First-principles data

zinc-blende GaAs (F-43m), Mg on Ga's site next to interstitial H, charge -1, spin 1/2, about Cs symmetry, nucleus: Mg with 1 H at 2.08 Å and 4 As at 2.53 to 2.58 Å, part of the defect, 2.08 Å from the atom with the most spin
functional: DD-PBE0 on HSE06 geometries
remark: this charge is never the stable one; not fully relaxed; the isotropic part lacks core polarization
isotropic ²⁵Mg hyperfine coupling a: -2.88 MHz
axial ²⁵Mg hyperfine coupling b (A∥ = a + 2b): -0.27 MHz

ordered Hf0.5Zr0.5O2 (No. 7), Mg-on-Hf substitution adjacent to a H interstitial defect (Mg_{Hf}–H_{i}), polar orthorhombic phase, Hf and Zr in alternate (001) planes, charge 0, spin 1/2, about C1 symmetry, nucleus: Mg with 7 O at 2.06 to 2.36 Å and 1 H at 2.14 Å, part of the defect, 2.1 Å from the atom with the most spin
functional: DD-PBE0 on HSE06 geometries
remark: this charge is never the stable one; the isotropic part lacks core polarization
isotropic ²⁵Mg hyperfine coupling a: 2.80 MHz
axial ²⁵Mg hyperfine coupling b (A∥ = a + 2b): -0.24 MHz